Simulation summary

| crystal | space group | method | volume per atom [Å³ per atom] |
|---|---|---|---|
| CdMgSSe | R3m | PET-OMat-S (machine-learned potential) | 26 |